[r2SCAN shifted to the HSE06 gap] Ga₂CuAgSe₄ (I-4): calculated onset above band gap = 0.12 eV, onset of direct absorption at 10 per μm = 2.54 eV, direct absorption at 589 nm = 6.1 per μm, efficiency of an ideal solar cell 0.5 μm thick by direct absorption = 30.4 %
[r2SCAN+U] Cr₃O₁₃P₃ (P2₁/m): spin polarisation of current = 100 %